Simulation summary

r²SCAN predicts that CaYb(CN2)Cl2 (Cm, #8) has an effective mass of electrons of 1.40 m_0.

r²SCAN gives TiPtP (P-62m) an average QTAIM atomic volume of Ti of 9.9 Å^3, an average QTAIM atomic volume of Pt of 18.6 Å^3 and an average QTAIM atomic volume of P of 15.2 Å^3.

r²SCAN gives TaFeRuZn (F-43m) a Fermi-level DOS projected onto Ta 5d orbitals (per eV per Ta atom) of 0.18, a Fermi-level DOS projected onto Fe 3d orbitals (per eV per Fe atom) of 0.65, a Fermi-level DOS projected onto Ru 4d orbitals (per eV per Ru atom) of 0.25 and a Fermi-level DOS projected onto Zn 3d orbitals (per eV per Zn atom) of 0.012.

r²SCAN+rVV10 gives C16H16Cl2O2Sn (Cc, #9) a ΔHf of -0.14 eV per atom.